Simulation summary

When Cd4HgZnSe6 (Cm, monoclinic) (at 4 GPa) is calculated with LDA, the calculated smallest direct gap is 0.276 eV.
When ordered Ge0.5Si0.5O2 (I-4m2, tetragonal) is calculated with rigid-ion Morse (force field), the volume is 10 Å³ per atom.
Experiment gives unstrained TiSi (Pnma) a band gap of 0 eV (metallic, no gap). When FeB-type TiSi (Pnma) (+3% uniaxial strain along [100], other dimensions held) is calculated with PBEsol, the calculated band gap is 0.0 eV.
In the lab, unstrained RbOs2O6 (Fd-3m) shows a band gap of 0 eV (a metal, no gap). We ran PBEsol on RbOs2O6 (Fd-3m) (+3% uniaxial strain along [001], other dimensions held) and found that its calculated band gap is 0.0 eV.
When rhombohedral antimony (+0.75% uniaxial strain parallel to [0001]) is calculated with PBEsol, the energy relative to the unstrained cell is 0.074 meV/atom and the uniaxial stress, positive in tension is 0.276 GPa.
We ran PBEsol on AuAg2CuIn (R3m) and found that its volume is 17 Å³ per atom.
When Nb2CIn MAX phase is calculated with LAK (remark: doubtful: it includes the strain energy of another functional's geometry), the energy of formation is -0.5 eV per atom.
We ran PBEsol on CoPt3Ni2Cu6 (Pmm2, orthorhombic) (biaxially strained by -2.4% in the (100) plane) and found that its lattice constant a is 2.700 Å, its lattice constant b is 12.41 Å, its lattice constant c is 4.279 Å, its density is 13.24 g/cm³, its mean distance to the nearest neighbour is 2.493 Å and its shortest distance from Ni to its first shell of neighbours is 2.484 Å.
We ran PBE on AuMnSi (F-43m) and found that its net moment is 1.3 μB per atom.
We ran PBEsol on ordered In0.75Ga0.25P (P-43m, cubic) and found that its volume is 24 Å³ per atom.
We ran PBE on TiRuPtAl (P4mm, tetragonal) and found that its energy of formation is -0.9 eV per atom.
When ordered NiGe0.5Si0.5 (Pmn21, orthorhombic) (+1.2% uniaxial strain parallel to [001]) is calculated with PBEsol, the calculated band gap is 0.0 eV.